{"formula": "Sc3Ni2Zn", "sg": "#123", "case": "under biaxial strain of -2.4% in the (100) plane", "xc": "r2SCAN-L", "density of states within about 0.2 eV of the Fermi level [states/eV per atom]": 0.638, "energy relative to the unstrained cell [meV/atom]": 10.26, "mean in-plane stress, positive in tension [GPa]": -3.528}